Simulation summary

crystal	space group	system	functional	remark	step-edge dipole p_step per unit cell along the step (positive if the work function drops) [D]
RuAl	Pm-3m	step along [011] on the Al-ended (100) surface, unreconstructed, one layer high, from the vicinal (5 -1 1) surface with terraces 10.5 Å wide, third lowest-energy edge termination in PBEsol at midway chemical potentials, whose least coordinated atom is Al with 7 neighbours, with 1 fewer Al atom per period than the crystal and its terraces would have	r²SCAN+rVV10 on rescaled PBEsol geometries	run without spin, though a magnetic state lies lower; such dipoles came out smaller than the few measured ones	-0.943
Ru	P6₃/mmc, hexagonal	step running along the [0001] direction on the (101̄0) facet, one-layer step derived from non-reconstructed vicinal (31̄2̄0), 6.7 Å terraces capped by a narrowly spaced plane pair, energetically preferred edge termination at the PBEsol level, its lowest-coordination site being Ru with 7 nearest neighbors	DFT-PBEsol	such dipoles came out smaller than the few measured ones	0.241
AlNi	Pm3̄m, cubic	step running along the [11̄0] direction on the (110) facet, (2 2 1̄) vicinal, 5.7 Å terraces, step height 1 layer, no reconstruction, 2nd-lowest-energy edge termination (PBEsol, midpoint μ), min. CN = 7 at Ni, Al deficit 0.5 atoms/period vs bulk + terraces	LDA on rescaled PBEsol geometries	such dipoles came out smaller than the few measured ones	0.073
TiN	Fm3̄m, cubic	step running along the [011] direction on the (100) facet, vicinal (9 1̄ 1), terrace width = 13.4 Å, step height = 1 layer, unreconstructed, minimum-energy edge termination (PBEsol, midpoint μ), CN_min = 3 (N), N excess vs bulk + terraces = 0.5 atoms/period	r²SCAN+rVV10 on rescaled PBEsol geometries	such dipoles came out smaller than the few measured ones	-0.635
CoSi₂	-	type-B ledge (close-packed, with a triangular microfacet as its riser) on the (111)-oriented surface, CaF2-type, no reconstruction, vicinal (331) with 7.6 Å wide terraces ending in a complete Si-Co-Si trilayer, step one trilayer high, lowest-energy edge (PBEsol, mid-range μ), stoichiometric, minimum edge CN = 6 on Co	r²SCAN+rVV10 on rescaled PBEsol geometries	such dipoles came out smaller than the few measured ones	0.196
Cu	Fm-3m	step along [011] on the (100) surface, unreconstructed, one layer high, from the vicinal (5 -1 1) surface with terraces 6.3 Å wide	r²SCAN+rVV10 on rescaled PBEsol geometries	rough, as it depends on the slab's thickness; such dipoles came out smaller than the few measured ones	0.029
Rh	Fm-3m	open step along [11-2] on the (111) surface, unreconstructed, one layer high, from the vicinal (465) surface with terraces 13.3 Å wide	RPBE on rescaled PBEsol geometries	such dipoles came out smaller than the few measured ones	0.346
Al	Fm3̄m, cubic	open ledge with line direction [112̄] on the (111)-oriented surface, non-reconstructed (243) vicinal slab, 1 ML step height, 8.5 Å terrace width	DFT-PBEsol	such dipoles came out smaller than the few measured ones	-0.086
Ta	Im3̄m, cubic	step running along the [11̄1] direction on the (110) facet, non-reconstructed (6 5 1̄) vicinal slab, 1 ML step height, 14.7 Å terrace width	RPBE on rescaled PBEsol geometries	such dipoles came out smaller than the few measured ones	0.359
Ir	Fm3̄m, cubic	type-B ledge (close-packed, with a triangular microfacet as its riser) on the (111)-oriented surface, non-reconstructed (221) vicinal slab, 1 ML step height, 7.8 Å terrace width	DFT-PBEsol	such dipoles came out smaller than the few measured ones	0.210